At the r²SCAN+rVV10 level, the etch step *Zr + *NH2 + HCl(g) → *Zr-Cl + NH3(g) (HCl turning NH2 into NH3; once the site has reacted with 2 HCl) on (100)-oriented ZrN with a clean surface (periodic surface cell, 1.36 nm² in area) shows a r(Zr–Cl) for the newly formed bond, product of 2.91 Å.